First-principles data

Calculations on the reaction O-H* + Hf(NEtMe)4 → O-Hf(NEtMe)3* + HNEtMe (Hf(NEtMe)4 = tetrakis(ethylmethylamido)hafnium) on amorphous HfO2 with 6.7×10¹⁴ OH/cm² (surface cell area 1.19 nm²) with ωB97M-V//r²SCAN+rVV10 (remark: r2SCAN+rVV10 missed its lab check on barriers; one patch of a glass that a learned potential made) yield an ETS relative to the separated reactants of -2.25 eV.
Calculations on the reaction O-H* + Ta(NtBu)(NMe2)3 → O-Ta(NtBu)(NMe2)2* + HNMe2 (Ta(NtBu)(NMe2)3 = (tert-butylimido)tris(dimethylamido)tantalum) at a full inhibitor layer of (dimethylamino)trimethylsilane (bound by SiMe3(NMe2) + H* → SiC3H9* + C2H7N; 2.8 per nm²) on amorphous SiO2 with 4.1×10¹⁴ OH/cm² (in-plane cell area 1.45 nm², pressure of the gas 10 Pa) with transition-state theory on ωB97M-V//r²SCAN+rVV10 (remark: not checked against measurements; from a constrained structure, not a true saddle; one patch of a glass that a learned potential made; the slab has a lower form; with estimated vibrations) yield an Arrhenius activation energy of the reaction from the adsorbed state at 250 °C of 1.84 eV, a decadic logarithm of the rate coefficient in s⁻¹ for reaction out of the adsorbed state at 250 °C of -6.0, a log10(k_rev/s⁻¹) at 250 °C of 4.4 and a log10 of the reaction probability per impingement at T = 250 °C of -19.3.